DFT results

Crystal; Symmetry; Case; Functional; Nearest-neighbor Cr-N distance (charge state +2) [Å]; Magnitude of the Cr displacement from its lattice site for defect charge +2 [Å]; Nearest-neighbor Cr-N distance (charge state +1) [Å]; Magnitude of the Cr displacement from its lattice site for defect charge +1 [Å]; Nearest-neighbor Cr-N distance (charge state 0) [Å]; Magnitude of the Cr displacement from its lattice site for defect charge 0 [Å]
Si₂CN₄; Aea2, #41; Cr on the C site (Cr_C); HSE06; 1.58; 1.15; 1.60; 1.03; 1.64; 0.95